Calculated properties

According to HSEsol, gallium aluminum arsenide (Ga$_3$AlAs$_4$) [P3m1, No. 156] (+1.5% uniaxial strain along [0001]) has a calculated band gap of 1.3 eV. Experiment gives Ga0.75Al0.25As (alloy, F-43m) a band gap of 1.81 eV (film, 300 K, direct, reflectivity).